Calculated properties

- CdPb3Sn2Se4Te2 (#5): DFT-HSE06 computed bandgap 0.52 eV
- ZrTiSi2O8 (#71): DFT-PBEsol V/N 9.7 Å3/atom
- In3Al2P3Sb2 (Imm2): DFT-HSE06 maximum zone-centre vibrational frequency of the computational cell 411.3 cm⁻¹
- Li8Al (I4/mmm), on the lattice of Ag8Al: DFT-PBEsol computed bandgap 0.00 eV
- CdBe4S2Se3 (#44): CAM-B3LYP computed minimum direct band gap 6.044 eV
- HfPtSi (#186): DFT-r2SCAN ΔHf -1.07 eV atom⁻¹
- FePtP (#129): DFT-HSE06 computed bandgap 0.00 eV
- BaCaScTaO6 (#216): DFT-r2SCAN (remark: doubtful: the cell and its end members may not have kept one structure) formation energy referenced to the Fm-3m phases of Ba2ScTaO6 and Ca2ScTaO6 11.93 meV atom⁻¹
- In4P2AsSb (#121): DFT-r2SCAN lowest zone-center optical phonon frequency (negative if imaginary) 56.12 cm⁻¹, directionally averaged lattice thermal conductivity κL at 300 K 17.00 W m-1 K-1, lattice thermal conductivity perpendicular to the c axis at 300 K 17.60 W m-1 K-1, c-axis component of the lattice thermal conductivity tensor at 300 K 15.81 W m-1 K-1, mean phonon thermal conductivity κph at 300 K, excluding phonon-isotope scattering 17.08 W m-1 K-1
- LaScNi2Sn2 (#164): DFT (LDA) ΔHf -0.72 eV atom⁻¹
- BaSr3H4N4 (#44): DFT-PBEsol ΔHf -0.74 eV atom⁻¹
- Hf4Al2SiGe3 (#8): vdW-DF-cx (remark: doubtful: it includes the strain energy of another functional's geometry) ΔHf -0.58 eV atom⁻¹